Calculated properties

MnSe (space group P63/mmc, #194), +0.5% equibiaxial strain in (10-10)
functional: DFT-PBE
magnetization M: 0.00 Bohr magnetons per atom

H12PtRb4Ti (space group P-3m1, #164)
functional: DFT-PBEsol
mean atomic volume: 15.4 Å3/atom

SiO2 (space group I41/amd)
functional: AM05
computed VBM–CBM gap: 5.93 eV
expt.: SiO2 (quartz, P3121): band gap 9.0 eV (approximate)

C2MoZr (space group P4/mmm, #123)
functional: DFT (r2SCAN)
formation energy per atom: -0.45 eV atom⁻¹

Ge2NiPd5Si (space group Pm, #6)
functional: MACE-MPA-0 (machine-learned potential)
mean atomic volume: 14.9 Å3/atom

PbSSeSn, sheet, both in-plane lattice constants changed by +0.75%
functional: DFT (LDA)
remark: doubtful
ionization energy: 4.01 eV

SSn6 (space group P-31c, #163)
functional: GFN1-xTB (tight binding)
Hill shear modulus: 40.39 GPa
aggregate Young's modulus Y (VRH): 110.1 GPa
elastic stiffness coefficient c11: 210.9 GPa
elastic stiffness coefficient c12: 108.8 GPa
elastic stiffness coefficient c13: 87.79 GPa
elastic stiffness coefficient c33: 219.0 GPa

ordered Cd0.1Zn0.9 (space group Amm2, #38), -0.75% equibiaxial strain in (001)
functional: DFT-PBEsol
half-trace of the in-plane stress tensor (compression negative): -0.687 GPa

ordered Si0.5Ge2.5N4 (space group Pm, #6), +0.5% equibiaxial strain in (001)
functional: HSE06@PBE
computed VBM–CBM gap: 4.07 eV

fluorite-type PtSn2, -1.6% equibiaxial strain in (001)
functional: DFT-PBEsol
remark: without LO-TO splitting
highest phonon wavenumber at q = 0 (without LO–TO splitting): 153 1/cm

GeHfO8Si2 (space group I-4m2, #119)
functional: DFT-PBEsol
formation energy per atom: -2.61 eV atom⁻¹

wurtzite GaSb, at 0.5 GPa
functional: MACE-MPA-0 (machine-learned potential)
wavenumber of the lowest-lying optical phonon at the Brillouin zone centre (negative if imaginary): 46.96 1/cm

C4Ta2TiV (space group C2/m, #12), uniaxially strained by +1% along [010]
functional: PET-MAD-S 1.6 (machine-learned potential)
mean atomic volume: 10.4 Å3/atom

AlGaNP (space group P3m1, #156)
functional: DFT (LDA)
remark: doubtful
elastic stiffness coefficient c44: 55.95 GPa
VRH Poisson's ratio: 0.290
empirically predicted hardness HV: 8.999 GPa
polycrystalline longitudinal elastic wave velocity vl: 7.111 km s⁻¹
isotropic aggregate VS: 3.869 km s⁻¹
elastic-constant Debye temperature TD: 523.7 K

ordered InSe0.75S0.25 (space group P3m1, #156)
functional: MACE-MPA-0+D3(BJ) (machine-learned potential)
remark: without LO-TO splitting
highest phonon wavenumber at q = 0 (without LO–TO splitting): 268 1/cm

NbSe4V (space group Cmmm, #65), -2% equibiaxial strain in (001)
functional: DFT (LDA)
magnetization M: 0.00 Bohr magnetons per atom